Calculated properties

Formula	Space group	Method	Remark	Highest Γ-point phonon frequency [cm⁻¹]
Zr$_2$WGe$_2$	P4/mbm	PET-OMAD-S (machine-learned potential)	without LO-TO splitting	296
PtZn$_3$	Pmmn	MACE-MPA-0 (machine-learned potential)	without LO-TO splitting	202
Cr5Al	P4/mmm	MACE-MPA-0 (machine-learned potential)	without LO-TO splitting	330
MgAu$_5$Cu$_4$	P4/mmm	DFT (PBEsol)	without LO-TO splitting	260
HfPdAgIn	F$\bar{4}$3m	DFT (PBEsol)	without LO-TO splitting	147
RuCo$_2$CuAl$_4$	I4/mmm	DFT (PBEsol)	without LO-TO splitting	392
MgLa$_2$Pt$_2$Al$_3$	Cm	PET-MAD-S 1.6 (machine-learned potential)	without LO-TO splitting	310
TiPdGe	P$\bar{6}$m2	SevenNet-l3i5 (machine-learned potential)	without LO-TO splitting	237
V$_5$Ni	Cmmm	MACE-MPA-0 (machine-learned potential)	without LO-TO splitting	252
Ta$_6$Nb	R$\bar{3}$	DFT (PBEsol)	without LO-TO splitting	168
Tl$_2$TiCl$_2$Br$_4$	C2/m	PET-MAD-S 1.6 (machine-learned potential)	without LO-TO splitting	347
ordered ZnSn$_{0.5}$Si$_{0.5}$As$_2$	I$\bar{4}$2m	PET-OMat-S (machine-learned potential)	without LO-TO splitting	386
CuAl$_4$	R$\bar{3}$m	EAM (force field)	without LO-TO splitting	323
CuSbSe	Pmn2$_1$	PET-MAD-S 1.6 (machine-learned potential)	without LO-TO splitting	196
Mg$_2$In$_7$	P$\bar{3}$1m	DFT (PBEsol)	without LO-TO splitting	193
CaZn$_2$GaAl	Imm2	MACE-MPA-0 (machine-learned potential)	without LO-TO splitting	226